Simulation summary

SiCl3 adsorbed on the hydroxylated (0001) surface of α-Al2O3, with 15.3 bridging OH groups per nm², undissociated, 0.73 molecules/nm²; r2SCAN+rVV10 (remark: a bond of the surface opens); shortest bond from adsorbate Si to surface O: 1.75 Å; closest H···Cl hydrogen-bonding contact, surface O-H as donor: 2.09 Å; largest change in Si–Cl bond distance upon adsorption: 0.286 Å